DFT results

1. Ge(100)-(2×1), with one Cl on each dimer atom, surface Ge atom (bonded to 3 Ge, and to N of the adsorbate; 1.8 Å below the adsorbate-free surface's top heavy atom) beside reacted Hf(NMe2)4 (turned into C8H24ClHfN4 (with Cl from the slab, on Ge)), coverage 0.78 per nm²: r2SCAN on r2SCAN+rVV10 geometries (remark: other products may be lower; less sure, as electrons probably drifted into a level that the hole pulls down) Bader charge on Ge in the core-hole state, including the charge of the hole 0.30 e